{"formula": "H3ScO3", "sg": "P2_1/c", "xc": "PBE+D3(BJ)", "mean bond length between the Sc site and its 6 nearest neighbours [Å]": 2.126}
{"formula": "scandium orthoniobate", "sg": "P2_1", "xc": "GGA-PBEsol", "mean bond length between the Sc site and its 6 nearest neighbours [Å]": 2.134}